First-principles data

1. yellow thallium monoiodide, isolated sheet, 1 layer: DFT (LDA) cleaving energy 0.38 J/m2
2. dibismuth tritelluride in R-3m, neutral bismuth-on-tellurium antisite defect (6-fold site), 35-atom cell, Te-rich: r2SCAN+D4 (remark: doubtful: it includes the strain energy of another functional's geometry) formation energy 2.14 eV